HSE06 + SOC predicts that SiSn (6.25% Sn)/SiGe (50% Ge), strained to Si0.5Ge0.5 (110) has an electron barrier from the first layer into the second of 0.220 eV, a hole barrier from the first layer into the second of -0.190 eV, a calculated first layer's gap of 0.962 eV and a calculated second layer's gap of 0.991 eV.